First-principles data

1. SnPb5S3Te3 in Cm: DFT (r2SCAN) E_onset (α = 10 μm⁻¹) 1.609 eV, reflectance (589 nm) 52.66 %, n(589 nm) 5.633, 589 nm extinction coefficient 1.897, n(193 nm) 0.967, 193 nm extinction coefficient 1.745
2. trigonal Ga2AlNP2 in #156, silicon atom occupying an aluminum lattice site (SiAl) (next to 4 P), on 1 of 6 sublattice sites: hybrid DFT (HSE06) calculated E_LUMO − E_HOMO 0.000 eV
3. Ag4ZnCdAl2Te8 in C2: hybrid DFT (HSE06) electronic DOS in a window of about ±0.4 eV centered on the Fermi energy 0.475 states/eV per atom
4. hexagonal TiRhP in #189: hybrid DFT (HSE06) calculated bandgap energy 0.00 eV
5. Sc4Hf3TiIr6 in Cm: DFT (r2SCAN) density ρ 12.21 g cm⁻³, mean nearest-neighbour distance 2.727 Å, unit cell dimension a 15.12 Å, b lattice parameter 4.497 Å, length of lattice vector c 7.784 Å, conventional unit cell angle β 99.89 °
6. triclinic Al2SnSi3O11 in #1: r²SCAN+D3(BJ) (remark: doubtful) hole effective mass (harmonic mean over directions) 3.769 mₑ
7. Sr3Pd8Au in C2/m, neutral Sr vacancy (16-fold site), 36-atom cell: DFT-PBEsol electronic DOS in a window of about ±0.4 eV centered on the Fermi energy 0.686 states/eV per atom
8. cubic YB6 in #221, selenium atom occupying a boron lattice site (SeB), on 1 of 24 sublattice sites: SG4 electronic DOS in a window of about ±0.4 eV centered on the Fermi energy 0.146 states/eV per atom
9. C3N2H4I in C2/m: r²SCAN+D3(BJ) V/N 12.5 Å³/atom
10. tetragonal SrAuCuGe2 in #119, (100) slab, 4.3 Å thick film: DFT (r2SCAN) E_surf 0.89 J/m2
11. orthorhombic In2AlSb3 in #36: DFT (LDA) (remark: doubtful: it includes the strain energy of another functional's geometry) enthalpy of formation 0.01 eV atom⁻¹
12. Hf5MoSi4 in P4/m, neutral Hf interstitial, 30-atom cell, from the pure elements: DFT (r2SCAN) formation energy 4.46 eV
13. Ta3Mo in P4/nmm: hybrid DFT (HSE06) electronic DOS in a window of about ±0.2 eV centered on the Fermi energy 0.941 states/eV per atom
14. MoOBr3Cl in P1: r²SCAN+rVV10 enthalpy of formation -1.18 eV atom⁻¹
15. monoclinic Be2Zn3SSe4 in #8, (010) slab, 3.8 Å thick film: HISS ionisation energy 7.04 eV
16. orthorhombic AgNCO in #63, chromium atom occupying a silver lattice site (CrAg), 25% Cr-doped: DFT (r2SCAN) (remark: doubtful: the moment doesn't fit the electron count, so bands are partly filled on this k-mesh) total magnetization of the cell 4.075 μ_B, maximum local spin moment 3.743 μ_B
17. orthorhombic ZnSiN2 in Pna21, Ni substituting for Zn, 1 in 8: DFT-PBEsol calculated E_LUMO − E_HOMO 0.404 eV
18. rhombohedral AcIrH6 in #166, cerium atom occupying an actinium lattice site (CeAc), on 1 of 4 sublattice sites: DFT (r2SCAN) calculated largest Eg near the Fermi energy 1.343 eV, calculated E_LUMO − E_HOMO 1.049 eV
19. tetragonal BaSe2S in #113, potassium atom occupying a barium lattice site (KBa), on 1 of 8 sublattice sites: DFT (LDA) (remark: doubtful: it includes the strain energy of another functional's geometry) energy of substitution 2.92 eV
20. tetragonal Ga4SnSb2Se in #121, arsenic atom occupying an antimony lattice site (AsSb), on 1 of 10 sublattice sites: HSEsol calculated largest Eg near the Fermi energy 0.852 eV, calculated E_LUMO − E_HOMO 0.852 eV
21. thortveitite-type In2Si2O7, titanium atom occupying a silicon lattice site (TiSi), on 1 of 6 sublattice sites: DFT-PBEsol energy of substitution -0.27 eV
22. TiRhCuAl in F-43m, Ga substituting for Al, 1 in 8: DFT-PBEsol electronic DOS in a window of about ±0.4 eV centered on the Fermi energy 0.692 states/eV per atom
23. tetragonal LaPd4Sn2 in #136: DFT-PBEsol bulk elastic modulus 126 GPa
24. trigonal GaBAs2 in #156, cadmium atom occupying a gallium lattice site (CdGa), on 1 of 9 sublattice sites: r²SCAN+D4 (remark: doubtful: it includes the strain energy of another functional's geometry) energy of substitution 1.23 eV
25. hexagonal ordered W0.5Mo0.5O2 in #187, (0001) biaxial strain, ε∥ = +2%: rev-vdW-DF2 calculated E_LUMO − E_HOMO 0.035 eV
26. BaAuGa2 in Cmcm, (001) surface, 7.2 Å film: r²SCAN+SOC electronic DOS in a window of about ±0.2 eV centered on the Fermi energy 0.468 states/eV per atom
27. L21 MnCo2Sn: PBEsol+DMFT largest screened d-shell local moment in the paramagnetic phase 3.513 μ_B, largest instantaneous d-shell magnetic moment 3.669 μ_B
28. hexagonal ZrTa2NbN4 in #187, neutral niobium monovacancy (VNb), 32-atom supercell: r²SCAN+D3(BJ)-ATM electronic DOS in a window of about ±0.4 eV centered on the Fermi energy 0.325 states/eV per atom
29. monoclinic Ga4N2PAs in #6: vdW-DF3-opt2 electronic DOS in a window of about ±0.4 eV centered on the Fermi energy 0.098 states/eV per atom
30. triclinic CrGe2F6 in #2: r²SCAN+rVV10 unit cell dimension a 4.873 Å, b lattice parameter 4.930 Å, length of lattice vector c 6.212 Å
31. tetragonal Ti3Ru4Al in #139, (100) slab, 4.3 Å thick film: DFT-PBEsol E_surf 2.69 J/m2
32. triclinic PbCd2Hg2Se5 in #1, neutral cadmium monovacancy (VCd) (site 2 of 2), 30-atom supercell: hybrid DFT (HSE06) calculated largest Eg near the Fermi energy 1.055 eV, calculated E_LUMO − E_HOMO 0.136 eV